Simulation summary

Al6N2P3As (P3m1)
functional: DFT-PBEsol
shear modulus (Hill average): 42.32 GPa
Young's modulus (Hill average): 111.1 GPa
elastic constant C11: 148.7 GPa
elastic constant C12: 71.88 GPa
elastic constant C13: 61.51 GPa
elastic constant C33: 206.2 GPa

ScPt5As (P4/mmm, tetragonal)
functional: hybrid DFT (HSE06)
volume: 16.1 Å³ per atom

AlSiTaO6 (P42nm)
functional: DFT (r2SCAN)
volume: 9.4 Å³ per atom

Y3Zn2Ga (P-3m1, trigonal), +1.6% equibiaxial strain in (0001)
functional: DFT (LDA)
density of states within about 0.2 eV of the Fermi level: 0.937 states/eV per atom

Mg3Pb3Se5Te (P3m1, trigonal), using the Mg3Cd3Se5Te cell parameters
functional: PBEsol0
calculated band gap: 1.81 eV

Fe2Co3 (P3m1, trigonal), -1% uniaxial strain parallel to [0001]
functional: TASK
density of states within about 0.2 eV of the Fermi level: 0.966 states/eV per atom
spin polarisation near the Fermi level: -76.65 %
largest spin moment on one atom: 2.802 μB

Ru2Al3 (I4/mmm, tetragonal), +1.5% uniaxial strain parallel to [100]
functional: DFT (r2SCAN)
remark: doubtful: the average over energy may be far from the value at the Fermi level itself, and can even change the other way
density of states within about 0.2 eV of the Fermi level: 0.229 states/eV per atom

CuIn4 (Im-3m, cubic)
functional: hybrid DFT (HSE06)
bulk modulus: 43 GPa